Q: What does HISS give for O₂SbTi₃ (No. 164) (pressure: 6 GPa)?
A: The near-Fermi-level density of states (DOS, window half-width ≈ 0.2 eV) is 0.478 states/eV per atom.

Task: estimate the PET-OMat-S (machine-learned potential) result for Pd₅Ti₃ (No. 123).
Answer: V/N 15.7 A^3/atom